intermetallic Ca3Ag6In5 (Immm) / r2SCAN / E_f: -0.3 eV per atom
C6H14ClNO3Zn (P-1) / r2SCAN+rVV10 / effective mass of electrons: 1.70 mₑ
La5Au2C2 (lanthanum gold carbide) (Pbam) / r2SCAN / avg. Bader vol. (La): 26.2 Å³ / avg. Bader vol. (Au): 37.4 Å³ / avg. Bader vol. (C): 15.7 Å³
PaMnFeP2 (protactinium manganese iron phosphide) (I-4m2) / r2SCAN / number of electrons in occupied 6d states per Pa atom: 3.2 / number of electrons in occupied 5f states per Pa atom: 1.8 / occupied Pa 5f band center relative to the Fermi level: -1.35 eV / number of electrons in occupied 3d states per Mn atom: 6.1 / occupied Mn 3d band center relative to the Fermi level: -2.06 eV / number of electrons in occupied 3d states per Fe atom: 7.0
BaDy2Se4 (barium dysprosium selenide) (Pnma) / r2SCAN+rVV10 / zz component of the Ba electric-field-gradient tensor in its principal axis system: 2.71 ×10²¹ V/m² / quadrupole asymmetry parameter for barium: 0.56 / size of the Ba NMR quadrupolar coupling C_Q: 15.5 MHz / highest NQR transition frequency for Ba: 8.14 MHz
C16H12O3 (P-1) / r2SCAN+rVV10 / ΔE_hull: 217 meV/atom / E_coh per atom: 5.31 eV per atom / mass density: 1.47 g/cm^3
RhAsP (P2_1/c) / r2SCAN / E_f: -0.6 eV per atom
Os2Al3 (I4/mmm) / r2SCAN / intensity reflection coefficient at 450 nm: 38 % / intensity reflection coefficient at 550 nm: 38 % / intensity reflection coefficient at 633 nm: 33 % / intensity reflection coefficient at 650 nm: 32 %